Simulation summary

Crystal; Symmetry; System; Functional; Remark; Result; observed
YAl(BO3)2; R-3; -; HSE06; -; calculated VBM–CBM gap 7.4 eV; -
chalcopyrite cadmium silicon phosphide; -; -; r2SCAN+rVV10; -; "mass density 4.00 g/cm^3; E_compound − E_competing phases -121 meV atom⁻¹; crystal binding energy relative to isolated atoms 3.60 eV per atom"; density = 4 g/cm³ (chalcopyrite)
tau1-Fe3Al3Si2(010) slab; -; -; r²SCAN; -; γ_surf 1.8 J/m²; -
palladium silicide (Pd5Si2); C2/c; -; r²SCAN; -; calculated VBM–CBM gap 0.0 eV; -
manganese gallium chromium sulfide (Mn2GaCrS4); P2_1/m; -; r²SCAN; -; "mass density 3.55 g/cm^3; crystal binding energy relative to isolated atoms 3.95 eV per atom"; -
LiIn5Se4S4; F-43m; -; r2SCAN+rVV10; -; "shear modulus μ 22 GPa; Young's modulus E 59 GPa"; -
La3Ge2Si(010) slab; Pnma; -; r²SCAN; on (010), next to La and Si; "dissociation barrier of adsorbed N2 (r2SCAN) 0.41 eV; r²SCAN co-adsorption energy of adjacent N2 fragments -2.63 eV"; -
Hf2NbMo2C4H(103) slab; C2/m; -; PBEsol; -; γ_surf 1.8 J/m²; -
BaCe2Ir5 intermetallic; R-3m; (0001) facet, a different cut; r²SCAN; -; γ_surf 0.1 J/m²; -
CdSnF6; P42/n; -; r2SCAN+rVV10; -; "shear modulus μ 15 GPa; Young's modulus E 38 GPa"; -
cadmium titanium oxide (Cd2TiO4); Fd-3m; -; HSE06; -; calculated VBM–CBM gap 3.9 eV; -
Ca7Cd4Sb4Te5; R-3m; -; G0W0 with spin-orbit coupling; -; calculated VBM–CBM gap 1.1 eV; -
Sr8PtBi5; I-4; (100) surface; r2SCAN+rVV10; perhaps lowered by a distortion; γ_surf 0.6 J/m²; -
NaTmZrSe4; P2/c; -; r2SCAN+rVV10; 4f moments left out; net magnetic moment μ 0.0 μB per atom; -
cadmium zinc beryllium sulfide (CdZn2Be2S5); P1; -; HSE06; -; calculated VBM–CBM gap 4.0 eV; -
FeAl2O4; Pm; -; r2SCAN+U; -; net magnetic moment μ 0.0 μB per atom; -
scandium hafnium nitride (Sc22Hf16N39); P3m1; -; r2SCAN+rVV10; -; heat of formation -2.2 eV per atom; -
ordered In0.5Al0.5BO3; R-3; -; r²SCAN; -; "shear modulus μ 107 GPa; Young's modulus E 272 GPa"; -
MgTa2O6; P42/mnm; -; r²SCAN; -; heat of formation -3.1 eV per atom; -
Be4PaN4; P4/nbm; neutral N vacancy; r²SCAN; -; M_tot(with vacancy) − M_tot(pristine) 1 μ_B; -
Cu2BeSiSe4; I-4; -; HSE06; -; net magnetic moment μ 0.0 μB per atom; -
TiSi39C40; Pm; -; r²SCAN; -; "shear modulus μ 192 GPa; Young's modulus E 448 GPa"; -
hafnium zirconium nitride (Hf4Zr2N5); C2/m; -; r²SCAN; -; net magnetic moment μ 0.0 μB per atom; -
bismuth antimonide; R3m; -; r2SCAN+rVV10; -; "mass density 8.28 g/cm^3; E_compound − E_competing phases -8 meV atom⁻¹; crystal binding energy relative to isolated atoms 2.69 eV per atom; D(E_F) 0.02 per eV per atom"; BiSb (R-3m): density = 8.392 g/cm³ (284.15 K, specific gravity of Bi-Sb alloy)